DFT results

crystal & case & functional & remark & final-state energy with products adsorbed, relative to reactants at infinite separation [eV] \\
\hline
Mo(110), with half a layer of O in threefold hollows (2×1) & reaction Hf(NMe2)4 → C8H23HfN4* + H* (by C-H scission, with the H going to the surface's O; Hf(NMe2)4 = tetrakis(dimethylamido)hafnium), 1.12 nm² cell & r2SCAN+rVV10 & not checked against measurements; other bonds change too & -2.54 \\